First-principles data

| Crystal | Space group | Case | Functional | Remark | Energy relative to the I41/a structure [meV/atom] |
|---|---|---|---|---|---|
| CaWO4 | I41/amd | - | M06-SX | doubtful: it includes the strain energy of another functional's geometry | 59.48 |
| YNbO4 | I41/amd | - | N12-SX | doubtful: it includes the strain energy of another functional's geometry | 96.00 |
| strontium tungstate (SrWO4) | P2/c | - | PBEsol | doubtful | 45.82 |
| stolzite (lead tungstate) | - | started as C2/c | PBEsol | - | 0.000 |